{"formula": "β-Si3N4", "sg": "P63/m", "case": "Y_Si, total magnetization (μB): 1 for q = 0, 0 for q = -1", "xc": "DD-r2SCAN", "remark": "such values missed their lab check", "reorganisation energy λ for q = 0, starting at the q = -1 equilibrium geometry [eV]": 0.79, "Huang–Rhys factor in charge state 0, starting from the geometry of charge state -1": 11, "effective vibrational energy ħΩ of the charge 0 state along the 0/-1 configuration coordinate [meV]": 63, "reorganisation energy λ for q = -1, starting at the q = 0 equilibrium geometry [eV]": 0.93, "Huang–Rhys factor in charge state -1, starting from the geometry of charge state 0": 12, "effective vibrational energy ħΩ of the charge -1 state along the 0/-1 configuration coordinate [meV]": 71}
{"formula": "monoclinic HfO2", "sg": "P21/c", "case": "Ir_Hf, net magnetization 1 μB (q = -4), 0 μB (q = -5), metastable geometry for q = -4", "xc": "r2SCAN", "remark": "it has rearranged away from the named sites; one charge is never the lowest (negative U); such values missed their lab check", "reorganisation energy λ for q = -4, starting at the q = -5 equilibrium geometry [eV]": 1.12, "Huang–Rhys factor in charge state -4, starting from the geometry of charge state -5": 51, "effective vibrational energy ħΩ of the charge -4 state along the -4/-5 configuration coordinate [meV]": 18, "reorganisation energy λ for q = -5, starting at the q = -4 equilibrium geometry [eV]": 1.05, "Huang–Rhys factor in charge state -5, starting from the geometry of charge state -4": 48, "effective vibrational energy ħΩ of the charge -5 state along the -4/-5 configuration coordinate [meV]": 17}
{"formula": "wurtzite GaN", "sg": "P63mc", "case": "Sn on Ga's site next to a vacancy of Ga, net spin 2 μB at charge 0 and 1 μB at charge -1", "xc": "r2SCAN", "remark": "such values missed their lab check", "reorganisation energy λ for q = 0, starting at the q = -1 equilibrium geometry [eV]": 0.41, "Huang–Rhys factor in charge state 0, starting from the geometry of charge state -1": 9.5, "effective vibrational energy ħΩ of the charge 0 state along the 0/-1 configuration coordinate [meV]": 34, "reorganisation energy λ for q = -1, starting at the q = 0 equilibrium geometry [eV]": 0.37, "Huang–Rhys factor in charge state -1, starting from the geometry of charge state 0": 8.3, "effective vibrational energy ħΩ of the charge -1 state along the 0/-1 configuration coordinate [meV]": 34}
{"formula": "diamond cubic Si", "sg": "Fd-3m", "case": "Cl_i, total magnetization (μB): 0 for q = +1, 1 for q = 0", "xc": "DD-r2SCAN", "remark": "such values missed their lab check", "reorganisation energy λ for q = +1, starting at the q = 0 equilibrium geometry [eV]": 0.11, "Huang–Rhys factor in charge state +1, starting from the geometry of charge state 0": 4.2, "effective vibrational energy ħΩ of the charge +1 state along the +1/0 configuration coordinate [meV]": 26, "effective vibrational energy ħΩ of the charge 0 state along the +1/0 configuration coordinate [meV]": 13, "full width at half maximum of the emission band at 0 K for hole capture at charge 0 [eV]": 0.16}
{"formula": "quartz (SiO2)", "sg": "P3221", "case": "Pt_i, net magnetization 1 μB (q = -1), 0 μB (q = -2), metastable geometry for q = -2", "xc": "r2SCAN", "remark": "one charge is never the lowest (negative U); such values missed their lab check", "reorganisation energy λ for q = -1, starting at the q = -2 equilibrium geometry [eV]": 1.23, "Huang–Rhys factor in charge state -1, starting from the geometry of charge state -2": 55, "effective vibrational energy ħΩ of the charge -1 state along the -1/-2 configuration coordinate [meV]": 17, "reorganisation energy λ for q = -2, starting at the q = -1 equilibrium geometry [eV]": 1.82, "Huang–Rhys factor in charge state -2, starting from the geometry of charge state -1": 64, "effective vibrational energy ħΩ of the charge -2 state along the -1/-2 configuration coordinate [meV]": 24}
{"formula": "4H-SiC", "sg": "P63mc", "case": "interstitial Ta, net spin 1 μB at charge 0 and 0 μB at charge -1", "xc": "DD-r2SCAN", "remark": "such values missed their lab check", "reorganisation energy λ for q = 0, starting at the q = -1 equilibrium geometry [eV]": 0.42, "Huang–Rhys factor in charge state 0, starting from the geometry of charge state -1": 7.6, "effective vibrational energy ħΩ of the charge 0 state along the 0/-1 configuration coordinate [meV]": 49, "reorganisation energy λ for q = -1, starting at the q = 0 equilibrium geometry [eV]": 0.38, "Huang–Rhys factor in charge state -1, starting from the geometry of charge state 0": 6.5, "effective vibrational energy ħΩ of the charge -1 state along the 0/-1 configuration coordinate [meV]": 51}
{"formula": "indium gallium zinc oxide (InGaZnO4)", "sg": "P2/m", "case": "V_O, ordered-cation cell, O site, neighbours 3 In + 1 Zn, d_avg = 2.12 Å, M = 1 μB (q = +1), M = 0 μB (q = 0), metastable at q = 0", "xc": "HSE06", "remark": "one charge is never the lowest (negative U); such values missed their lab check", "reorganisation energy λ for q = +1, starting at the q = 0 equilibrium geometry [eV]": 1.18, "reorganisation energy λ for q = 0, starting at the q = +1 equilibrium geometry [eV]": 0.87}
{"formula": "alpha-Al2O3", "sg": "R-3c", "case": "Sb_Al, total magnetization (μB): 1 for q = +1, 0 for q = 0", "xc": "DD-r2SCAN", "remark": "one charge is never the lowest (negative U); such values missed their lab check", "reorganisation energy λ for q = +1, starting at the q = 0 equilibrium geometry [eV]": 1.54, "Huang–Rhys factor in charge state +1, starting from the geometry of charge state 0": 26, "effective vibrational energy ħΩ of the charge +1 state along the +1/0 configuration coordinate [meV]": 52, "reorganisation energy λ for q = 0, starting at the q = +1 equilibrium geometry [eV]": 1.68, "Huang–Rhys factor in charge state 0, starting from the geometry of charge state +1": 29, "effective vibrational energy ħΩ of the charge 0 state along the +1/0 configuration coordinate [meV]": 52}